crystal, symmetry, functional, formation energy from the elements [eV atom⁻¹]
In2MoS2, P-3m1, r2SCAN+rVV10, -0.56
CaNi2GeP, I4mm, r2SCAN, -0.75